HSE run on KO2Cl in Cmcm finished: calculated bandgap energy = 4.20 eV
HSE run on ordered BaZn0.5Hg0.5O2 in P2/m, monoclinic finished: calculated bandgap energy = 3.82 eV
HSE run on magnesium zinc tin oxide Mg2ZnSn3O6 in Cm, monoclinic finished: calculated bandgap energy = 2.69 eV
evGW0@r2SCAN run on ZrHf2GeO8 in C2/m, monoclinic finished: calculated bandgap energy = 4.45 eV
SOGGA11 run on C2CuN2Se2 in C2/m, monoclinic, pressure: 0.5 GPa finished: calculated bandgap energy = 0.00 eV
HSE run on Zr-Ag compound ZrAg3 in P4/nmm, tetragonal finished: calculated bandgap energy = 0.00 eV
r²SCAN run on Co-Cu-Sn compound CoCuSn2 in P-3m1, trigonal finished: calculated bandgap energy = 0.00 eV
HSE run on Sc5P4S in I4/mmm, tetragonal finished: calculated bandgap energy = 0.00 eV
r2SCAN+D3(BJ) run on Ag2CeN2 in P-3m1, +2.4% biaxial strain in the (0001) plane finished: calculated bandgap energy = 0.15 eV
DFT-LDA run on Co-Ag-Cu-Al compound CoAgCuAl in Pmmm, orthorhombic, keeping the PtAgCuAl lattice finished: calculated bandgap energy = 0.00 eV
AM05 run on CsH5P2O8 in P-1, triclinic, +3% equibiaxial strain in (100), other strain components zero finished: calculated bandgap energy = 5.81 eV
GGA-PBEsol run on Ir-Al compound Ir2Al3 in I4/mmm, tetragonal, keeping the Co2Al3 lattice finished: calculated bandgap energy = 0.00 eV
HSE run on tungsten silver selenide W6AgSe8 in R-3, rhombohedral, keeping the Cr6AgSe8 lattice finished: calculated bandgap energy = 0.00 eV
HSE run on ordered InGaSn0.5Ge0.5Te3 in Amm2, orthorhombic finished: calculated bandgap energy = 0.00 eV
PBEsol+DMFT run on manganese silicide Mn12Si5 in R32, rhombohedral finished: calculated bandgap energy = 0.00 eV
HSE run on francium lithium mercury telluride FrLiHgTe2 in I-4m2, tetragonal finished: calculated bandgap energy = 1.40 eV